Simulation summary

| crystal | space group | case | functional | remark | electron effective mass [m_e] |
|---|---|---|---|---|---|
| BaCaSn2O6 | P4/mmm | - | r²SCAN | - | 0.22 |
| PbZnO2 | P4mm | +1.2% uniaxial strain along [110] | rev-vdW-DF2 | doubtful | 0.72 |
| WSSe | Cm | -1.6% biaxial strain in the (100) plane | GFN1-xTB (tight binding) | doubtful | 0.56 |
| sodium orthostannate (Na4SnO4) | P-1, no. 2 | uniaxial strain ε = -2% along [001] | PBE | - | 0.38 |